DFT results

C12H24Br8Fe2N24Zn (P-3) | r²SCAN+rVV10 | E_form: -0.1 eV per atom
LiAgIn2Se4 (I-4, #82) | r²SCAN+rVV10 | E_form: -0.8 eV per atom